{"compound": "PdBiTe", "space_group": "P213", "system": "(001) surface, 13.3 Å film", "method": "optB88-vdW", "work function [eV]": 4.60}
{"compound": "NbS8Sn3", "system": "Zr-for-Nb substitution (ZrNb) in a sheet, substitution level 1/4", "method": "rev-vdW-DF2", "work function [eV]": 6.08}